DFT results

one-shot HSE06 on r²SCAN+rVV10 orbitals and geometries run on free-standing (100) slab of monoclinic (P21/c) Hf0.5Zr0.5O2 with 6 cation layers, alternate-plane Hf/Zr ordering, 1 O_ads (peroxo) per 27 Å² on each side (remark: not checked against measurements; the k-mesh can miss a band edge) finished: χ (from bulk CBM, face with higher E_vac) = 4.16 eV, bulk-referenced electron affinity (lower-vacuum-level side) = 3.23 eV
r²SCAN+rVV10 run on free-standing (011) slab of monoclinic (P21/c) ZrO2 with 8 cation layers, 3 HF(ads) per side per cell, cell area 38 Å² (remark: not checked against measurements; sensitive to the arrangement of H; the k-mesh can miss a band edge) finished: electron affinity from the bulk CBM, averaged over both surfaces = 3.70 eV
HSE06 on r²SCAN+rVV10 geometries run on vacuum-separated HfO2 (101) slab containing 8 cation planes and constructed from the non-centrosymmetric orthorhombic structure (space group Pca2_1), polar along c, F⁻ addition (positive face) paired with O-to-F exchange (negative face), 2 of each per cell, in-plane area 36 Å² (remark: not checked against measurements; it may have no barrier to the lower form; only metastable; the k-mesh can miss a band edge) finished: EA (bulk band edge, positive polar face) = 2.10 eV, electron affinity from the bulk CBM at the negative polar surface = 1.53 eV
one-shot HSE06 on r²SCAN+rVV10 orbitals and geometries run on (11-20)-cut slab of B4 (wurtzite, P63mc) AlN with 10 cationic layers and vacuum on both sides, ε_xx = ε_yy = -2%, clean slab (remark: not checked against measurements; the k-mesh can miss a band edge) finished: electron affinity from the bulk CBM, averaged over both surfaces = 0.89 eV
one-shot HSE06 on r²SCAN+rVV10 orbitals and geometries run on unsupported 8-cation-layer slab model of the (0001) surface of α-Al2O3 (corundum, R-3c), 1 O replaced with 1 NH per face per 20 Å² surface unit cell, indices based on a 4.8 × 4.8 × 13.0 Å unit cell (remark: not checked against measurements; sensitive to the arrangement of H; the k-mesh can miss a band edge) finished: electron affinity from the bulk CBM, averaged over both surfaces = -0.96 eV